DFT results

Si2CGe in #31, (110) facet, 9.2 Å thick film; DFT-PBE; work function: 4.3 eV